Computed values

| formula | symmetry | case | theory | remark | result |
|---|---|---|---|---|---|
| Cu3S4Sb | Pmn21, no. 31 | Pd(Sb), 1 in every 4 substituted | PBEsol | - | substitution energy 0.31 eV |
| AgPdZn2(110) | Fm-3m, no. 225 | d_slab = 10.8 Å | HISS | doubtful: it includes the strain energy of another functional's geometry | surface energy 1.08 J/m² |
| BaLaMn2S5 | P4/mmm, no. 123 | S(Mn) (q = 0), 36-site supercell | r²SCAN+rVV10 | not the ground state | density of states within about 0.4 eV of the Fermi level 0.222 states/eV per atom; spin polarisation near the Fermi level 74.18 %; net spin moment of the cell 27.02 μB; largest spin moment on one atom 3.981 μB |
| Pt3Ti2Zr3 | P63/mcm, no. 193 | Zr(i) (q = 0), 32-site supercell | r²SCAN+D3(BJ)-ATM | - | density of states within about 0.4 eV of the Fermi level 0.938 states/eV per atom |